- BaPbTi2O6 in Imm2: HSE06 (remark: doubtful: it includes the strain energy of another functional's geometry) excess enthalpy over a mechanical mixture of Amm2 BaTiO3 and Amm2 PbTiO3 1.728 meV atom⁻¹